DFT results

With r²SCAN, we obtain for a Zn atom (neighbours O at 1.91, 2.10, 2.13, 2.16 and 2.18 Å; nearest metal Ga at 2.81 Å; 2.59 Å from the defect) at interstitial H (charge 0; as H on metal; nearest metals Zn at 2.0 Å, Ga at 2.3 Å, Ga at 2.5 Å, Zn at 2.6 Å and Zn at 2.7 Å) in InGaZnO4 in the amorphous phase (remark: a learned potential made the glass; the structure isn't a minimum in HSE06; the isotropic part lacks core polarization; this form is never the stable one in HSE06) an isotropic ⁶⁷Zn hyperfine coupling of -10.0 MHz, a principal ⁶⁷Zn hyperfine value (smallest in size) of -9.3 MHz, a principal ⁶⁷Zn hyperfine value (middle in size) of -9.9 MHz and a principal ⁶⁷Zn hyperfine value (largest in size) of -10.7 MHz.

Calculations on a Zn atom (neighbours O at 1.89, 1.91 and 2.01 Å; nearest metal Zn at 2.76 Å; 2.25 Å from the defect) at an O vacancy (charge +1; the missing O was bonded to 1 Ga and 3 Zn; nearest metals Ga at 1.6 Å, Zn at 2.3 Å, Zn at 2.4 Å, Zn at 2.5 Å and Ga at 3.5 Å) in amorphous gallium zinc oxide with an atomic Ga:Zn ratio of 1:2 with HSE06 on r2SCAN geometries (remark: not checked against measurements; a learned potential made the glass; the isotropic part lacks core polarization; this form is never the stable one in HSE06) yield an isotropic ⁶⁷Zn hyperfine coupling of 95.0 MHz, a principal ⁶⁷Zn hyperfine value (smallest in size) of 86.0 MHz, a principal ⁶⁷Zn hyperfine value (middle in size) of 89.0 MHz and a principal ⁶⁷Zn hyperfine value (largest in size) of 111 MHz.

With r²SCAN, we obtain for a Zn atom (neighbours O at 1.92, 1.94, 1.96 and 2.02 Å; nearest metal Ga at 2.70 Å; 2.36 Å from the defect) at interstitial H (charge 0; as H on metal; nearest metals Zn at 1.7 Å, Zn at 1.7 Å, Zn at 2.4 Å, Ga at 3.0 Å and Ga at 3.3 Å) in amorphous gallium zinc oxide with an atomic Ga:Zn ratio of 1:5 (remark: a learned potential made the glass; the isotropic part lacks core polarization; this form is never the stable one in HSE06) an isotropic ⁶⁷Zn hyperfine coupling of -7.7 MHz, a principal ⁶⁷Zn hyperfine value (smallest in size) of -7.1 MHz, a principal ⁶⁷Zn hyperfine value (middle in size) of -7.9 MHz and a principal ⁶⁷Zn hyperfine value (largest in size) of -8.0 MHz.